* InSnSb in P3m1, trigonal, -0.75% uniaxial strain along [0001]: HSE lowest optical phonon at the zone centre (negative if imaginary) 74.49 cm⁻¹
* Hf2ZrN2 in R3m: r²SCAN resistivity times mean free path, ρλ (along c) 11.98 10⁻¹⁶ Ω m²
* AgPdGa in P-6m2: HSE density of states within about 0.2 eV of the Fermi level 0.268 states/eV per atom, mean Fermi velocity 11.38 10⁵ m/s
* Ni2CuGa4 in I4/mmm, tetragonal: GGA-PBEsol calculated band gap 0.00 eV
* AlB6N4P3 in R3m, rhombohedral: r²SCAN lattice constant a 2.947 Å, lattice constant c 50.82 Å, density 3.139 g/cm³, mean distance to the nearest neighbour 1.675 Å, shortest distance from B to its first shell of neighbours 1.530 Å, longest distance from B to its first shell of neighbours 1.955 Å
* NiPtSn2 in P-3m1, trigonal: HSEsol density of states within about 0.2 eV of the Fermi level 0.324 states/eV per atom, mean Fermi velocity 11.14 10⁵ m/s
* ScInN2 in C2/m, monoclinic, +1.2% uniaxial strain along [001]: LDA calculated band gap 1.32 eV
* ZnCdSn3O8 in Cm, monoclinic: MACE-MPA-0 (machine-learned potential) formation energy -1.64 eV/atom
* YGaAl2N4 in Pmm2, orthorhombic, +3.6% uniaxial strain along [010]: MACE-MPA-0+D3(BJ) (machine-learned potential) lowest optical phonon at the zone centre (negative if imaginary) 111.4 cm⁻¹
* SnP3 in Pmm2: vdW-DF3-opt2 formation energy 0.08 eV/atom
* MgLaCu2 in R-3m: r²SCAN density 5.764 g/cm³, mean distance to the nearest neighbour 2.726 Å, lattice constant a 4.544 Å, lattice constant c 14.03 Å, mean distance from the Cu site to its 10 nearest neighbours 2.896 Å
* BaPtGa in P63/mmc, hexagonal: SevenNet-l3i5 (machine-learned potential) shear modulus (Hill average) 10.02 GPa, Young's modulus (Hill average) 28.22 GPa, elastic constant C11 69.56 GPa, elastic constant C12 58.51 GPa, elastic constant C13 37.35 GPa, elastic constant C33 61.73 GPa